DFT results

formula & space group & method & remark & formation energy [eV atom⁻¹] \\
\hline
ZrP2O6H2 & P-3m1 & r2SCAN+D3(BJ) & - & -2.4 \\
Rb2GeClBr5 & I4mm & HSE06 & - & -1.3 \\
SrPbSe₂ & No. 123 & PBEsol & - & -1.3 \\
TlC4O2F2 & P-1 & SOGGA & doubtful: it includes the strain energy of another functional's geometry & -0.8 \\
Na₃Ba₂SrAsSb₂ & No. 38 & PBEsol+D3(BJ) & doubtful: it includes the strain energy of another functional's geometry & -0.9 \\
YSc₃In₂N₆ & No. 38 & rSCAN & - & -1.4 \\
SnGaF₅ & No. 15 & SOGGA & - & -2.4 \\
Cs₃SO₄Br & No. 215 & PBEsol & - & -1.8 \\
La₈W₂Te₄SeS & No. 12 & r2SCAN+SOC & doubtful: it includes the strain energy of another functional's geometry & -1.1 \\
RhCu₇ & No. 225 & HSE06 & - & 0.0 \\
Mg3Cd2HgTe6 & Cm & HSE06 & - & -0.8 \\
Al₅NAs₂Bi₂ & No. 160 & rev-vdW-DF2 & doubtful: it includes the strain energy of another functional's geometry & -0.1 \\